DFT results

| formula | space group | case | method | C-O bond distance at the defect site [angstrom] |
|---|---|---|---|---|
| monoclinic ZrO2 | P21/c | C on O's site next to La on Zr's site, charge 0, at a 4-fold site of O, C1 symmetry | RPBE at r2SCAN's lattice | 1.400 |